When amorphous Si<sub>0.9</sub>Al<sub>0.1</sub>O<sub>1.95</sub> in contact with Si is calculated with dielectric-dependent PBE0 (remark: a learned potential made the glass; this method failed its lab check), the calculated E<sub>g</sub> of the dielectric is 9.318 eV. We ran r2SCAN+rVV10 with HSE06 band edges on SrN<sub>2</sub>O<sub>6</sub>(100) on InPO<sub>4</sub>(011) and found that its valence band offset ΔE<sub>v</sub> (positive if lower in InPO<sub>4</sub>) is -0.75 eV and its conduction band offset ΔE<sub>c</sub> (positive if lower in InPO<sub>4</sub>) is 0.50 eV.